First-principles data

compound, case, theory, remark, result
"P21/c-phase HfO2 doped with yttrium (6.25% of cations), with oxygen vacancies on 1.56% of oxygen sites for charge compensation and on another 1.56% without compensation", "stress-free, one quasi-random Hf30Y2O62 cell", DFT (PBEsol), not checked against measurements, mean static relative permittivity at constant strain 18.4; average high-frequency dielectric constant ε_∞ 5.12; minimum principal value of the static relative permittivity tensor at fixed strain 15.4; intermediate principal static dielectric constant at constant strain 19.1; largest principal static dielectric constant at fixed strain 20.8
MoCl4 adspecies on the Si termination of tetragonal MoSi2(112), -, rev-vdW-DF2, this method missed its lab check on binding energies, harmonic free energy of adsorption at 10 Pa and 200 °C -1.31 eV; harmonic free energy of adsorption at 10 Pa and 300 °C -1.03 eV; harmonic free energy of adsorption at 10 Pa and 400 °C -0.76 eV
amorphous phase of In-Ga-Zn-O with 4:2:3 cation stoichiometry, "O atom (bonded to 1 In, 1 Ga and 1 Zn; 2.22 Å from the defect) at interstitial H (charge +1; as a hydroxyl; nearest metals In at 2.6 Å, In at 2.7 Å, Zn at 2.9 Å, In at 3.2 Å and In at 3.3 Å)", HSE06 on r2SCAN geometries, "such values missed their lab check; a learned potential made the glass; the sign means little, as η is near 1", ¹⁷O QCC (C_Q) 3.81 MHz
amorphous-phase InGaZnO4, "O atom (bonded to 1 In and 3 Zn; 3.52 Å from the defect) at an O vacancy holding one H (charge -1; as H on metal; the missing O was bonded to 1 In, 1 Ga and 1 Zn; nearest metals In at 1.6 Å, Ga at 1.7 Å, Zn at 2.5 Å, Zn at 2.7 Å and Ga at 3.7 Å)", r2SCAN meta-GGA, "such values missed their lab check; a learned potential made the glass; metals trap two of the electrons, and in HSE06 such forms are almost never as stable as charge +1", ¹⁷O QCC (C_Q) 1.43 MHz; asymmetry parameter of the nuclear quadrupole interaction 0.62